CoCp(CO)2 adsorbed on hydroxylated bixbyite Y2O3(111), with 3.1 bridging OH per nm², coverage 0.52 per nm², intact / r²SCAN+rVV10 (remark: a bond of the surface opens) / shortest Co-Y bond length between adsorbate and surface 3.33 angstrom / shortest C-Y bond length between adsorbate and surface 2.96 angstrom / shortest O-Y bond length between adsorbate and surface 2.33 angstrom / shortest C-O bond length between adsorbate and surface 1.30 angstrom / largest change in Co-C bond length on adsorption 0.174 angstrom / largest change in C-O bond length on adsorption 0.108 angstrom
InGaZnO4 (P2/m), Rh on Ga's site, Ga and Zn ordered in rows, charge +1, spin 1/2, about Cs symmetry, nucleus: O with 1 Ga at 1.89 Å, 1 Rh at 1.93 Å and 1 Zn at 2.06 Å, 1.93 Å from the atom with the most spin, mean of 2 alike / PBEsol on HSE06 geometries / ¹⁷O isotropic hyperfine coupling constant -39.0 MHz / anisotropic part b of the ¹⁷O hyperfine interaction (A∥ = a_iso + 2b) -15.4 MHz / quadrupolar coupling constant χ of oxygen-17 7.56 MHz / spin density integrated over the atom's Voronoi cell 0.095 electrons
the gas-phase dissociative electron attachment e⁻ + Ti(NEtMe)2 → Ti(NEtMe) + NEtMe⁻ / ωB97M-V//ωB97X-D3(BJ) (remark: not checked against measurements; a ground state's spin is unsure) / 0 K thermochemical threshold energy 2.92 eV
elementary step CH₃C(N)NC(CH₂)CH₂* → CH₂C(CH₂)NC(CH₂)N* + H* on the Ni-terminated (100) surface of δ-Ni₂Si (axes b < a < c) / optB88-vdW//rev-vdW-DF2 (remark: not checked against measurements) / ΔEr (each adsorbed species calculated separately) 0.90 eV
free-standing (101) slab of tetragonal (P42/nmc) Hf₀.₅Zr₀.₅O₂ with 3 cation layers, indexed on a 3.6 × 3.6 × 5.2 Å cell, Hf and Zr in alternate planes, bare / PBEsol on r²SCAN+rVV10 geometries (remark: not checked against measurements; it may have no barrier to the lower form; only metastable) / surface energy σ (mean of both faces) 1.21 J/m2 / E − E(bulk monoclinic P21/c) 673.0 meV per cation / magnitude of the vacuum potential step across the slab 0.04 eV
amorphous SiO2 with 4.1 F per nm², ligand transfer F* + SiCl2(CH3)2 → Cl* + SiFCl(CH3)2, which hands Cl to a top Si atom (originally bonded to 3 O and 1 F), 1.45 nm² cell / r²SCAN+rVV10 (remark: one patch of a glass that a learned potential made) / equilibrium length of the newly formed Cl-Si bond in the optimized product structure 2.01 angstrom
electron-attachment-induced cleavage of vapor-phase MoSCl₄ into neutral MoSCl₃ and the atomic chlorine anion / CCSD(T)//ωB97X-D3(BJ) (remark: not checked against measurements; some of this molecule's thresholds have a large triples correction) / 0 K thermochemical threshold energy -1.36 eV
bare Si(100), with buckled dimers (p(2×2)), one impact of a neutral 50 eV Ar atom, incident along the normal, on a line that passes 1.79 Å from Si at the top and 0.84 Å from Si 1.4 Å below the top, slab at 0 K / r²SCAN+rVV10 on r²SCAN geometries (remark: not checked against measurements; one trajectory, not a mean) / E_final − E_initial (relaxed slab + outgoing species at rest vs. untouched slab + free projectile) 10.13 eV
amorphous In-Ga-Zn oxide (In:Ga:Zn = 2:1:2), O atom (bonded to 2 In, 1 Ga and 1 Zn at 1.87 to 2.35 Å), defect-free, quenched sample 4 / HSE06 on r²SCAN geometries (remark: such values missed their lab check; a learned potential made the glass) / C_Q(¹⁷O) -3.49 MHz
neutral C atom interacting with a neutral Se atom in vacuum, lowest electronic state found, classical scattering by the repulsive part of the potential, by centre-of-mass energy / scalar-relativistic LDA (remark: not checked against measurements) / elastic momentum-transfer cross section Qm at 100 eV 2.32 Å² / elastic momentum-transfer cross section Qm at 300 eV 1.30 Å² / elastic momentum-transfer cross section Qm at 1000 eV 0.591 Å² / elastic momentum-transfer cross section Qm at 3000 eV 0.249 Å²
bare Ru(0001), ordered monolayer of the alcohol C4H10O (R-OH → RO* + ½ H2, R = butyl), 5.29 molecules per nm², 1 per cell / optB88-vdW on rev-vdW-DF2 geometries (remark: not checked against measurements; noisy by about 0.05 eV) / surface work function prior to functionalisation 5.32 eV
gas-phase ion-pair formation e⁻ + InMe(OtBu) → In(OtBu)⁺ + CH3⁻ + e⁻ / B2GP-PLYP-D3(BJ)//ωB97X-D3(BJ) (remark: not checked against measurements) / 0 K thermochemical threshold energy 8.83 eV
amorphous Al₂O₃ with 7.2×10¹⁴ OH/cm², Mo(CO)6 adsorbed on a full inhibitor layer of HCOOH (bound by HCOOH + OH* → CHO2* + H2O; 4.5 per nm²), 1.11 nm² cell, gas at 10 Pa / transition-state theory on r²SCAN+rVV10 (remark: not checked against measurements; one patch of a glass that a learned potential made; the slab has a lower form; with estimated vibrations) / log10(equilibrium coverage) of the molecularly adsorbed species at 250 °C, as a fraction of sites and with reactions neglected -7.7
the gas-phase dissociation GeHEt → GeH + C2H5 / PBE0-D3(BJ)//ωB97X-D3(BJ) (remark: not checked against measurements) / bond dissociation energy at 0 K 2.46 eV
gaseous W(NO), name: nitrosyltungsten / ωB97M-V//ωB97X-D3(BJ) (remark: the doublet is spin-contaminated, so the true gap may differ much; a ground state's spin is unsure; spin-contaminated) / electronic energy difference E(doublet) − E(quartet) 0.09 eV
Cu interstitial in a-Ta₂N, relaxed from the largest voids, mean over sites / RPBE on r²SCAN geometries (remark: the same calculation in r2SCAN missed its lab check; a learned potential made the glass; the glass settled further at some sites; single hops understate the barrier to diffusion) / minimum single-hop barrier 1.57 eV / solution energy at the transition state of the lowest-barrier hop (bulk Cu reference) 1.64 eV
the gas-phase dissociative ionization e⁻ + VBr2 → VBr + Br⁺ + 2 e⁻ / PBE0-D3(BJ)//ωB97X-D3(BJ) (remark: not checked against measurements) / 0 K thermochemical threshold energy 15.80 eV
one rhenium atom on free-standing monolayer 1H-WS₂ with one tungsten vacancy / r²SCAN+rVV10 (remark: this method missed its lab check; a second code binds it more weakly) / Eb at the lowest-energy site, relative to the free atom (positive = bound) 12.82 eV
neutral Sb atom interacting with a neutral Hg atom in vacuum, lowest electronic state found, head-on collision, by centre-of-mass energy / scalar-relativistic PBE0 (remark: not checked against measurements) / distance of closest approach at 1 eV 2.360 angstrom / distance of closest approach at 3 eV 2.099 angstrom / distance of closest approach at 10 eV 1.827 angstrom / distance of closest approach at 30 eV 1.569 angstrom / distance of closest approach at 100 eV 1.286 angstrom / distance of closest approach at 300 eV 1.033 angstrom
wurtzite AlN containing 8.33 at.% lanthanum relative to total cations, (0001) film at -1% biaxial strain, one quasi-random Al44La4N48 cell / r2SCAN meta-GGA (remark: the same calculation in r2SCAN+rVV10 missed its lab check) / ion-clamped dielectric constant perpendicular to c 4.64 / extraordinary component of the high-frequency dielectric tensor, E ∥ c 4.81
gaseous MoF2, name: molybdenum difluoride / ωB97M-V//ωB97X-D3(BJ) / positive-ion energy change on relaxing from the neutral's geometry -0.18 eV
the asymmetric 90.0° tilt grain boundary about [110], (-1 1 0)/(0 0 -1) in bcc Mo / r²SCAN + Landauer transport (remark: this method missed its lab check) / resistance–area product (RA) 1.18 fΩ m² / electron reflection coefficient R (mean), (1̄ 1 0) side incidence 56.8 % / electron reflection coefficient R (mean), (0 0 1̄) side incidence 60.2 % / Landauer conductance per unit area 0.4951 ×10¹⁵ S/m²
substitutional Cl at a site 5.2 Å below the Rh(110) surface / BEEF-vdW on rescaled rev-vdW-DF2 geometries (remark: the same calculation in rev-vdW-DF2 missed its lab check on pure metals) / substitution energy of Cl for Rh (Cl referenced to gas-phase HCl minus ½ H₂, Rh to solid Rh) 3.40 eV
amorphous HfO₂ with 6.7×10¹⁴ OH/cm², reaction O-H* + Hf(OtBu)4 → O-Hf(OtBu)3* + tBuOH (Hf(OtBu)4 = tetrakis(tert-butoxo)hafnium) at a full inhibitor layer of trimethoxy(propyl)silane (bound by Si(nPr)(OMe)3 + H* → SiC5H13O2* + CH4O; 2.5 per nm²), 1.19 nm² cell / r²SCAN+rVV10 (remark: not checked against measurements; crowded by its periodic images; from a constrained structure, not a true saddle; one patch of a glass that a learned potential made) / activation energy from the adsorbed state 4.30 eV
the gas-phase dissociative electron attachment e⁻ + RuF6 → RuF5 + F⁻ / B2GP-PLYP-D3(BJ)//ωB97X-D3(BJ) (remark: not checked against measurements) / 0 K thermochemical threshold energy -1.41 eV
activated complex through which HCl oxidatively adds to Pt(CH₃)₂(CO) in the gas phase to yield PtH(CH₃)₂Cl(CO), singlet path / ωB97X-D3(BJ) / r_Cl–H (breaking bond) 1.79 angstrom / MBO of the breaking Cl–H bond 0.31 / Pt···Cl separation in the nascent bond 2.43 angstrom / Mayer bond order of the forming Pt-Cl bond 0.56 / Pt···H separation in the nascent bond 1.57 angstrom / Mayer bond order of the forming Pt-H bond 0.71
otherwise H-covered GaN(0001), reaction CH3* + H* → CH2* + H2(g) (elimination from an adsorbed fragment; the group's H leaves with the other site's H) at two neighbouring top atoms (Ga-CH3 and Ga-H), H on three top atoms in four, 1.05 nm² cell / transition-state theory on r²SCAN+rVV10 (remark: not checked against measurements) / log10 of the rate constant in s⁻¹ at 700 °C -0.1 / log10 of the rate constant in s⁻¹ at 900 °C 2.0 / log10 of the rate constant in s⁻¹ at 1100 °C 3.4
bare CoSi2(111), ending in a Si-Co-Si trilayer, C atom (bonded to O and 2 C, and to Si of the surface) of intact adsorbed hexafluoroacetylacetone (enol), coverage 0.91 per nm² / r²SCAN ΔSCF on r²SCAN+rVV10 geometries (remark: not checked against measurements) / core-level C 1s binding-energy shift (relative to C bonded to O and 2 C in gaseous Hhfac, 1.31, 1.36 and 1.52 Å from its heavy neighbours, after adding the adsorbate-free surface's work function) -3.51 eV / initial-state part of the C 1s shift (relative to C bonded to O and 2 C in gaseous Hhfac, 1.31, 1.36 and 1.52 Å from its heavy neighbours, after adding the adsorbate-free surface's work function) -0.81 eV / final-state (screening) part of the C 1s shift (relative to C bonded to O and 2 C in gaseous Hhfac, 1.31, 1.36 and 1.52 Å from its heavy neighbours, after adding the adsorbate-free surface's work function) -2.70 eV
bond scission of adsorbed Al(CH₃)₃Br that gives Al(CH₃)₃* and Br* on tungsten (110) / harmonic transition-state theory on rev-vdW-DF2 (remark: this method missed its lab check on barriers; a bond is so stretched that an adsorbate may be little more than its pieces; no saddle, as the path falls straight to the products; further bonds break past the saddle) / base-10 logarithm of the forward reaction rate constant in s⁻¹ at 200 °C 11.3 / base-10 logarithm of the forward reaction rate constant in s⁻¹ at 300 °C 11.5 / base-10 logarithm of the forward reaction rate constant in s⁻¹ at 400 °C 11.7
free-standing ZrO₂ slab (parent phase: monoclinic P21/c, orientation: (111), cation layers: 5), with 1 × (O added as a peroxide) on each face per 49 Å² cell / one-shot HSE06 on r²SCAN+rVV10 orbitals and geometries (remark: not checked against measurements; the k-mesh can miss a band edge) / average ionization potential of the two surfaces 7.46 eV / electron affinity referenced to the mean vacuum level of the two surfaces 2.69 eV / calculated bandgap (counting any surface states) 4.77 eV
electron-attachment-induced cleavage of vapor-phase V(O)H₃ into neutral V(O)H₂ and the atomic hydrogen anion / B2GP-PLYP-D3(BJ)//ωB97X-D3(BJ) (remark: not checked against measurements) / 0 K thermochemical threshold energy 1.82 eV
amorphous Ga-Zn oxide (Ga:Zn = 1:2), O atom (bonded to 1 Ga and 2 Zn; 3.02 Å from the defect) at interstitial H (charge -1; as H on metal; nearest metals Ga at 1.5 Å, Zn at 2.2 Å, Zn at 2.3 Å, Zn at 2.9 Å and Zn at 3.4 Å) / r2SCAN meta-GGA (remark: not checked against measurements; a learned potential made the glass; usually not the lowest form at this charge; without the cell's charged background, about 0.2 eV higher per unit of positive charge; with the core hole its sign may differ) / initial-state chemical shift of the O 1s binding energy from its mean in the defect-free film -0.46 eV / defect-induced initial-state shift in the O 1s binding energy of the same atom -0.02 eV